{"formula": "Li2BaCaH6", "sg": "Fm-3m, no. 225", "xc": "DFT-LDA", "remark": "doubtful: the cell and its end members may not have kept one structure", "mixing energy relative to LiBaH3 and LiCaH3 in the Pm-3m structure [meV per atom]": 25.57}